Calculated properties

We ran r2SCAN on hexagonal Mg$_3$AuAl$_3$Ge$_2$ in P$\bar{6}$2m and found that its quadrupole coupling size (Al) is 3.11 MHz, its highest NQR line (Al) is 0.852 MHz, its field gradient Vzz (Ge) is -2.62 ×10²¹ V/m², its field gradient's asymmetry (Ge) is 0.00, its quadrupole coupling size (Ge) is 12.4 MHz and its highest NQR line (Ge) is 2.07 MHz. When tetragonal LiBaGaSb$_2$ in I$\bar{4}$m2 is calculated with r2SCAN+rVV10, the quadrupole coupling size (Ba) is 3.01 MHz, the highest NQR line (Ba) is 1.50 MHz, the field gradient Vzz (Ga) is 1.12 ×10²¹ V/m², the field gradient's asymmetry (Ga) is 0.00, the quadrupole coupling size (Ga) is 4.62 MHz and the highest NQR line (Ga) is 2.31 MHz. We ran r2SCAN+rVV10 on monoclinic Cs$_2$CaAg$_2$(SCN)$_6$·2H$_2$O in P2$_1$/c and found that its quadrupole coupling size (O) is 8.37 MHz and its highest NQR line (O) is 2.29 MHz. We ran r2SCAN on tetragonal Ca$_2$Ir$_3$ZnSi$_4$ in P$\bar{4}$m2 and found that its quadrupole coupling size (Zn) is 5.84 MHz and its highest NQR line (Zn) is 1.75 MHz. We ran r2SCAN on orthorhombic CaMg$_2$Ir in Pnma and found that its quadrupole coupling size (Mg) is 11.6 MHz and its highest NQR line (Mg) is 3.21 MHz. When hexagonal Sc$_5$ZrAl$_3$ in P6$_3$/mcm is calculated with r2SCAN, the quadrupole coupling size (Al) is 2.95 MHz and the highest NQR line (Al) is 0.883 MHz. When hexagonal ScPdSb in P6$_3$mc is calculated with r2SCAN, the quadrupole coupling size (Pd) is 26.1 MHz, the highest NQR line (Pd) is 7.84 MHz, the field gradient Vzz (Sb) is 6.42 ×10²¹ V/m², the field gradient's asymmetry (Sb) is 0.00, the quadrupole coupling size (Sb) is 84.3 MHz and the highest NQR line (Sb) is 25.3 MHz. We ran r2SCAN on ErCo4B4 in P4_2/nmc, No. 137 and found that its quadrupole coupling size (B) is 0.544 MHz and its highest NQR line (B) is 0.281 MHz. When tetragonal Ba$_2$ZnGa$_3$Al$_4$ in P$\bar{4}$m2 is calculated with r2SCAN, the quadrupole coupling size (Zn) is 15.6 MHz and the highest NQR line (Zn) is 4.69 MHz. We ran r2SCAN on rhombohedral LaPdAgIn in R3m and found that its quadrupole coupling size (In) is 244 MHz and its highest NQR line (In) is 40.7 MHz. We ran r2SCAN on Y3IrPtAgIn3 in P-6 and found that its quadrupole coupling size (In) is 184 MHz and its highest NQR line (In) is 30.2 MHz. We ran r2SCAN+rVV10 on monoclinic RbBaTaSe$_4$ in P2$_1$/m and found that its quadrupole coupling size (Ba) is 31.9 MHz, its highest NQR line (Ba) is 18.1 MHz, its field gradient Vzz (Ta) is -8.49 ×10²¹ V/m², its field gradient's asymmetry (Ta) is 0.36, its quadrupole coupling size (Ta) is 651 MHz and its highest NQR line (Ta) is 138 MHz. When orthorhombic FrCdAuS$_2$ in Cmme is calculated with r2SCAN+rVV10, the quadrupole coupling size (S) is 7.28 MHz and the highest NQR line (S) is 3.76 MHz. We ran r2SCAN on tetragonal Ba$_2$Pt$_4$Sb$_3$As in P$\bar{4}$m2 and found that its quadrupole coupling size (As) is 82.7 MHz and its highest NQR line (As) is 41.4 MHz. We ran r2SCAN on Sr2Pd6GeSb in C2/m and found that its quadrupole coupling size (Ge) is 59.3 MHz, its highest NQR line (Ge) is 9.73 MHz, its field gradient Vzz (Sb) is 9.72 ×10²¹ V/m², its field gradient's asymmetry (Sb) is 0.25, its quadrupole coupling size (Sb) is 128 MHz and its highest NQR line (Sb) is 37.8 MHz. We ran r2SCAN+rVV10 on monoclinic La$_6$SbAs$_2$Te$_3$ in C2/m and found that its quadrupole coupling size (As) is 7.23 MHz and its highest NQR line (As) is 3.87 MHz.